DFT results

LDA (VWN) gives orthorhombic Co-Pt-Ni compound CoPt3Ni4 (Imm2, No. 44) an electronic DOS in a window of about ±0.2 eV centered on the Fermi energy of 1.418 states/eV per atom, a spin polarization near the Fermi level of -52.71 % and a largest single-site spin moment (m_max) of 1.826 μ_B.

PBEsol predicts that monoclinic strontium pyroantimonate (C2/m, No. 12) has a volume per atom of 18.0 Å^3/atom.

LDA predicts that trigonal molybdenum rhenium sulfide (MoReS4) (P-3m1, No. 164) has a calculated energy gap of 0.00 eV.

r2SCAN gives rhombohedral Ga2Al2B3As7 (R3m, No. 160) (on the lattice of Ga2Al2B3P7) a calculated direct gap Eg,dir of 0.538 eV.